First-principles data

Calculations on Mg on Hf's site next to W on Hf's site in monoclinic HfO2 (P21/c) (charge +1, spin 1/2, about C1 symmetry, nucleus: Hf with 7 O at 2.04 to 2.24 Å, 2.24 Å from the atom with the most spin) with DD-PBE0 on HSE06 geometries (remark: this charge is never the stable one; the isotropic part lacks core polarization) yield an isotropic ¹⁷⁷Hf hyperfine coupling a of -14.3 MHz and an axial ¹⁷⁷Hf hyperfine coupling b (A∥ = a + 2b) of -0.65 MHz.